First-principles data

| crystal | space group | case | theory | remark | result |
|---|---|---|---|---|---|
| Al3PdSi2Y3 | P-62m | - | mBEEF | - | mean density of states in a window of roughly ±0.2 eV centred on EF 0.381 states/eV per atom |
| NbO | Pm-3m | Cl substituting for O (Cl_O), 1 in 12 | DFT (r2SCAN) | - | ΔE_sub 5.3 eV |
| Ag4Al7 | C2/m | - | SevenNet-l3i5 (machine-learned potential) | - | mean atomic volume 17 Å3/atom |
| Cd2Se3Zn | P31m | (10-10) facet, 12.6 Å film | DFT (PBEsol) | - | γ_surf 0.3 J m⁻² |
| V5Au | Cmmm | (100) surface, 8.7 Å film | hybrid DFT (HSE06) | - | mean density of states in a window of roughly ±0.2 eV centred on EF 0.758 states/eV per atom |
| MnRu5 | P2/m | - | vdW-DF-C09 | - | theoretical VBM–CBM gap 0.0 eV |
| ordered BaS0.25Se0.75 | Pmmm | Te substituting for S (Te_S), 1 in 4 | hybrid DFT (HSE06) | - | theoretical max. energy gap near EF 2.775 eV; theoretical energy of the lowest unoccupied state relative to the highest occupied state 2.775 eV |
| La3Pb4Ru4Si4Y | Cm | - | HSEsol | - | mean atomic volume 21 Å3/atom |
| CrNTa | P31m | (10-10) facet, 13.1 Å film | DFT (r2SCAN) | doubtful | average nearest-neighbor distance 2.003 Å; slab thickness d between the centres of the outermost atoms 11.89 Å; closest atom–atom distance 1.899 Å |
| TaNbSn4 | I422 | - | hybrid DFT (HSE06) | - | theoretical VBM–CBM gap 0.0 eV |
| Mn2AlSi | I4/mmm | - | r²SCAN+rVV10 | - | mean atomic volume 12 Å3/atom |
| PtS2 | Fd-3m | (001) facet, 10.0 Å film | hybrid DFT (HSE06) | - | theoretical lowest direct band-gap energy E_dir 1.106 eV |
| AgAl4Ge2Y | R-3m | Pb substituting for Ag (Pb_Ag), 1 in 4 | DFT (r2SCAN) | - | a-axis lattice constant 4.289 Å; c 30.69 Å; mean dopant-site bond length (CN = 8) 2.811 Å; relative change in volume per atom 2.709 % |
| MgRhZr | P4/nmm | (100) facet, 13.0 Å film | DFT (PBEsol) | - | work function Φ 3.9 eV |
| Ru2Si2Yb | I4/mmm | (100) facet, 4.1 Å film | HSEsol | doubtful: it includes the strain energy of another functional's geometry | γ_surf 2.3 J m⁻² |
| AuNbSe2 | P63/mmc | - | DFT (PBEsol) | - | GH 39.37 GPa; Young's modulus (Voigt–Reuss–Hill average) 104.0 GPa; elastic stiffness coefficient c11 134.4 GPa; elastic stiffness coefficient c12 33.95 GPa; elastic stiffness coefficient c13 74.88 GPa; elastic stiffness coefficient c33 354.9 GPa |